At the HSE06 level, gamma-MnS (at 3 GPa) (remark: not the ground state) shows a magnetic moment of 2.50 μB per atom.

According to PBEsol, Nd2MnIr2 (space group C2/m) has a magnetic moment of 1.32 μB per atom.

At the r2SCAN+rVV10 level, trigonal F$_6$InSbV (space group P3) (↑↑↓ spin order) shows a magnetic moment of 0.11 μB per atom.

According to N12, cubic AuCr$_2$Se$_4$ (space group Fd$\bar{3}$m) has a magnetic moment of 0.75 μB per atom.

At the WC level, tetragonal AlNi$_8$ (space group I4/mmm) shows a magnetic moment of 0.32 μB per atom.

At the HISS level, Mn2Ir2Co2GaSi (space group P-4m2) (+1.5% biaxial strain in the (001) plane, other dimensions held) shows a magnetic moment of 1.32 μB per atom.

According to WC, cubic AuCo$_4$Ta (space group F$\bar{4}$3m) (remark: doubtful) has a magnetic moment of 0.46 μB per atom.

At the M08-SO level, Rb2CuBrCl2I (space group Amm2) (remark: not the ground state) shows a magnetic moment of 0.14 μB per atom.

At the PBEsol+D3(BJ) level, C8H20AsLiO4 (space group C2/c) (at 3 GPa) shows a magnetic moment of 0.06 μB per atom.

At the BEEF-vdW level, cubic BPt$_6$Ti$_2$ (space group Fm$\bar{3}$m) shows a magnetic moment of 0.31 μB per atom.

According to AM05, cubic CoIn$_2$ (space group Fm$\bar{3}$m) (constrained to the PdIn$_2$ lattice) has a magnetic moment of 0.00 μB per atom.

According to AM05+SOC, cubic Co$_3$Ti (space group Fm$\bar{3}$m) has a magnetic moment of 0.87 μB per atom.

According to PBEsol, TiV3C2N2 (space group P-6m2) has a magnetic moment of 0.22 μB per atom.

According to vdW-DF-cx, orthorhombic Ni$_3$Pd$_3$Pt$_2$ (space group Pmmm) has a magnetic moment of 0.43 μB per atom.

According to HSE12s, cubic AlFeOsTi (space group F$\bar{4}$3m) (under biaxial strain of +3.6% in the (001) plane) has a magnetic moment of 0.75 μB per atom.

According to PBEsol, tetragonal Ni$_5$Pt$_4$ (space group I4/mmm) (under biaxial strain of -0.8% in the (001) plane) has a magnetic moment of 0.48 μB per atom.

At the PBEsol level, hexagonal Mn$_7$Pt (space group P$\bar{6}$m2) (constrained to the PtNi$_7$ lattice) (remark: doubtful) shows a magnetic moment of 0.11 μB per atom.

At the PBEsol level, orthorhombic Co$_5$IrSc$_6$ (space group Cmmm) shows a magnetic moment of 0.03 μB per atom.

According to r2SCAN, tetragonal Al$_3$Co$_4$Nb (space group I4/mmm) (under biaxial strain of +2% in the (001) plane) has a magnetic moment of 0.29 μB per atom.

At the r2SCAN level, rhombohedral AlO$_3$Ti (space group R$\bar{3}$) (under biaxial strain of +1% in the (0001) plane) shows a magnetic moment of 0.20 μB per atom.

According to HSE06, hexagonal Co$_5$Zr (space group P6/mmm) has a magnetic moment of 1.32 μB per atom.

According to PBEsol, tetragonal CoFePd$_6$ (space group P4/mmm) (under biaxial strain of -2.25% in the (001) plane) has a magnetic moment of 0.88 μB per atom.

At the r2SCAN+SOC level, tetragonal CoFeTi$_2$ (space group P4/mmm) (constrained to the Ti$_2$FeIr lattice) (remark: doubtful) shows a magnetic moment of 0.25 μB per atom.

At the r2SCAN level, Co2Pt5Ni3 (space group C2/m) shows a magnetic moment of 0.87 μB per atom.

Measurements on Sr2FeMoO6 (I4/m) find a saturation moment per atom of 0.326 μB (tetragonal double perovskite, polycrystal, 5 K, magnetisation curve). At the PBEsol+SOC level, Sr2FeMoO6 (space group I4/m) shows a magnetic moment of 0.40 μB per atom.

According to r2SCAN, rhombohedral CoMgO$_6$Zn$_2$ (space group R3) (at 5 GPa) has a magnetic moment of 0.30 μB per atom.

According to mTASK, monoclinic CrNbO$_6$Sr$_2$ (space group C2/m) (AFM stacking of FM (010) layers) has a magnetic moment of 0.00 μB per atom.

According to vdW-DF-C09, trigonal Al$_3$Hf$_2$Mn$_4$ (space group P$\bar{3}$m1) has a magnetic moment of 0.32 μB per atom.

According to LDA, rhombohedral CrN$_4$NbV$_2$ (space group R3m) has a magnetic moment of 0.27 μB per atom.

According to PBEsol+SOC, tetragonal Co$_3$MnNi$_2$Pt$_2$ (space group P$\bar{4}$m2) has a magnetic moment of 1.28 μB per atom.

According to r2SCAN, Ca2Co2CuO5 (space group Amm2) (-1% biaxial strain in the (001) plane) has a magnetic moment of 0.48 μB per atom.

According to r2SCAN, tetragonal Co$_4$Hf$_3$V (space group P4/mmm) (under biaxial strain of +1% in the (001) plane) has a magnetic moment of 0.63 μB per atom.